Calculated properties

- In2AlAs3 [P-3m1], (10-10) surface, 6.8 Å film: DFT (r2SCAN) electron work function 4.38 eV
- RhNiP [P$\bar{6}$2m], (10$\bar{1}$0) surface, t$_{film}$ = 5.1 Å: DFT (PBEsol) electron work function 4.97 eV
- ScPS$_4$ (scandium thiophosphate) [P$\bar{1}$]: DFT (LDA) calculated smallest direct gap 1.819 eV
- ordered La$_4$Ge$_{2.5}$Sn$_{0.5}$ [I$\bar{4}$], Si substitutional on Ge (Si$_{\mathrm{Ge}}$) (site 1 of 2), 1 out of 10: r2SCAN+SOC substitutional energy 0.50 eV
- Mg8Ga [I4/mmm]: optPBE-vdW density of states within about 0.4 eV of the Fermi energy 0.398 states/eV per atom
- BaGa$_3$Al [I4mm]: WC (remark: doubtful: it includes the strain energy of another functional's geometry) formation energy -0.42 eV/atom
- TiCo$_2$Se$_3$ [P2$_1$/m], two-dimensional structure, thickness of 2 layers: DFT (r2SCAN) density of states within about 0.2 eV of the Fermi energy 0.293 states/eV per atom, spin polarization P close to the Fermi level -67.57 %, maximum spin magnetic moment on a single atom 1.921 μ_B
- Ba$_2$CuGa$_7$ [C222], Zn substitutional on Ga (Zn$_{\mathrm{Ga}}$) (site 1 of 5), 1 out of 21: r2SCAN+SOC (remark: doubtful: it includes the strain energy of another functional's geometry) substitutional energy 0.29 eV
- NiAg$_2$Al$_4$ [I4mm], (1 0 0) surface, t$_{film}$ = 7.1 Å: DFT (r2SCAN) calculated bandgap 0.00 eV
- CaLaPdCu [F$\bar{4}$3m], Lu substitutional on La (Lu$_{\mathrm{La}}$), 1 out of 8: DFT (r2SCAN) a-axis lattice constant 7.147 angstrom, mean dopant-site bond length (CN = 8) 2.927 angstrom, volume change per atom -1.623 %
- clinopyroxene NaMnGe$_2$O$_6$, N substitutional on O (N$_{\mathrm{O}}$) (4-fold site), 4.17% N-doped: BLYP calculated E$_{gap}$ (HOMO-LUMO) 0.269 eV
- Ga2BAs3 [I-4m2], (100) surface, 5.6 Å film: DFT (r2SCAN) surface energy per unit area 0.82 J m-2
- HfZr$_4$TiN$_6$ [P3m1]: DFT (r2SCAN) a-axis lattice constant 3.202 angstrom, c 15.64 angstrom
- In$_4$GaP$_4$Sb [Imm2], (1 0 0) surface, t$_{film}$ = 8.4 Å: SevenNet-0 (machine-learned potential) surface energy per unit area 0.44 J m-2
- TiWCo$_4$ [P$\bar{6}$m2], vanadium substitutional on Ti, 1 out of 6: DFT (PBEsol) substitutional energy 0.74 eV
- hexagonal MnFeP [P$\bar{6}$2m], neutral antisite P on the Fe sublattice (P$_{\mathrm{Fe}}$), pure-element reservoirs, 27-atom supercell: DFT (r2SCAN) formation energy E$_f$ 3.82 eV